Computed values

At the r2SCAN+rVV10 level, Ca₃Ag₂Zn₂Sb₄ (P3̄m1) shows an electronic density of states N(EF) with SO coupling of 0.07 per eV per atom. According to r2SCAN+rVV10, In2UTe3 (C2/m) has an electronic density of states N(EF) with SO coupling of 0.35 per eV per atom. At the r2SCAN level, Au₈InSb₂ (P1̄) shows an electronic density of states N(EF) with SO coupling of 0.32 per eV per atom. According to r2SCAN, YbBe2Si2 (P4/nmm) has an electronic density of states N(EF) with SO coupling of 0.28 per eV per atom. At the r2SCAN level, NiAs-type NiPo shows an electronic density of states N(EF) with SO coupling of 0.61 per eV per atom. At the r2SCAN level, ScAgAu2 (Pmmn) shows an electronic density of states N(EF) with SO coupling of 0.45 per eV per atom. At the r2SCAN level, ScPdCuAu (F4̄3m) shows an electronic density of states N(EF) with SO coupling of 0.45 per eV per atom. At the r2SCAN level, Nb₃Fe₈Pt (R3m) shows an electronic density of states N(EF) with SO coupling of 0.92 per eV per atom and a cohesive energy per atom with spin-orbit coupling (SOC) of 5.19 eV atom⁻¹. At the r2SCAN+rVV10 level, Cs2Zn3SnAs4 (C222) shows an electronic density of states N(EF) with SO coupling of 0.02 per eV per atom. At the r2SCAN level, Sr₂Zn₃Ga₄Sn (P4̄m2) shows an electronic density of states N(EF) with SO coupling of 0.27 per eV per atom. At the r2SCAN level, Sc₂Pt₂Al (C2/c) shows an electronic density of states N(EF) with SO coupling of 0.61 per eV per atom and a cohesive energy per atom with spin-orbit coupling (SOC) of 5.56 eV atom⁻¹. According to r2SCAN, NiIr₂Ga₃ (P3̄m1) has an electronic density of states N(EF) with SO coupling of 0.26 per eV per atom.